Na2LiTl2Br5 in C2/m | PET-MAD-S 1.6 (machine-learned potential) (remark: doubtful: the cell and its end members may not have kept one structure) | energy of mixing ΔE_mix (reference states: Na₃Tl₂Br₅ and Li₃Tl₂Br₅, both in space group C2/m): 21.52 meV per atom
NaLi₂Tl₂Br₅ in Cm, monoclinic | PET-MAD-S 1.6 (machine-learned potential) (remark: doubtful: the cell and its end members may not have kept one structure) | energy of mixing ΔE_mix (reference states: Na₃Tl₂Br₅ and Li₃Tl₂Br₅, both in space group C2/m): 14.29 meV per atom